formula  case  theory  remark  ¹⁷O C_Q [MHz]  asymmetry parameter η of the electric field gradient tensor
amorphous InGaZnO4 (cooled at 3 K/ps)  O atom (bonded to 1 In, 1 Ga and 2 Zn; to 1 In, 1 Ga and 1 Zn without the defect; 3.80 Å from the defect) at interstitial H (charge +1; as a hydroxyl; nearest metals In at 2.6 Å, Zn at 2.6 Å, In at 2.6 Å, Ga at 2.7 Å and Zn at 2.9 Å)  DFT-r2SCAN  such values missed their lab check; a learned potential made the glass; includes a lasting rearrangement of the glass; the sign means little, as η is near 1  2.34  0.93